DFT results

Q: What does HSE03 give for the neutral point defect Va_Al in monoclinic AlCa2GeP in P21/m (30-atom cell) (remark: doubtful)?
A: The net spin moment of the cell is 0.500 μB and the largest spin moment on one atom is 0.123 μB.